First-principles data

Crystal & System & Theory & Remark & Minimum C-Co distance from the solute [Å] & Minimum C-Ta distance from the solute [Å] & Bader charge of the C solute [e] & V_Vor(C solute) [Å3] \\
\hline
C_Si at the CSL interface between B20-type CoSi(001) and bcc Ta(110) & most favourable solute site, one atom per 1.15 nm² of interface, 6:15 surface-cell matching, twisted by 1°, Ta lattice strained 2.7% and -3.2% & r²SCAN & an idealized interface, with no sites tried inside the Ta; r2SCAN probably overstates its magnetism; a lower structure may exist; a lower, rearranged form isn't counted; may not be fully relaxed; the host has moments that may be an artifact; the interface was relaxed in a higher electronic state & 1.83 & 2.11 & -1.18 & 9.3 \\